r2SCAN+rVV10 run on bare (110) face of tungsten, reaction [C6H6N]* + HfI4 → I* + [C6H6N]HfI3* at a full inhibitor layer of aniline (bound by aniline → C6H6N* + ½ H2; 2.7 per nm²), 1.48 nm² cell finished: reacting Hf–N bond distance at the saddle point = 3.52 angstrom, reacting Hf–I bond distance at the saddle point = 2.98 angstrom, reacting I–W bond distance at the saddle point = 3.74 angstrom, reacting N–W bond distance at the saddle point = 2.84 angstrom
r2SCAN+rVV10 run on amorphous HfO2 with 6.7 OH per nm², reaction [C2H2N3]* + HfCp(NMe2)3 → NMe2* + [C2H2N3]Hf(C5H5)(NMe2)2* (HfCp(NMe2)3 = (cyclopentadienyl)tris(dimethylamido)hafnium) at a full inhibitor layer of 1,2,4-triazole (bound by triazole + OH* → C2H2N3* + H2O; 4.2 per nm²), 1.19 nm² cell (remark: an unconfirmed saddle; one patch of a glass that a learned potential made) finished: reacting hafnium–nitrogen distance at the transition state, shortest of 4 = 2.38 angstrom, maximum reacting Hf-N separation at the transition state among 4 = 4.11 angstrom
r2SCAN+rVV10 run on bare Ru(0001), reaction Hf(NMe2)4 → Hf(NMe2)3* + NMe2* (Hf(NMe2)4 = tetrakis(dimethylamido)hafnium) at a full inhibitor layer of pentanenitrile (bound by BuCN → C5H8N* + ½ H2; 2.5 per nm²), 1.57 nm² cell (remark: an unconfirmed saddle; the inhibitors move aside, over an unknown barrier) finished: reacting Hf–N bond distance at the saddle point = 2.36 angstrom, reacting Hf–Ru bond distance at the saddle point = 2.99 angstrom, reacting N–Ru bond distance at the saddle point = 2.52 angstrom